DFT results

cubic Laves phase LaAl2 [Fd-3m], at 6 GPa; DFT-r2SCAN; lowest optical phonon at the zone centre (negative if imaginary): 116.6 cm⁻¹
trigonal Sn2GeSe6 [P-31m], (0001) in-plane biaxial strain of +2.4%, no out-of-plane cell relaxation; rev-vdW-DF2; lowest optical phonon at the zone centre (negative if imaginary): 50.42 cm⁻¹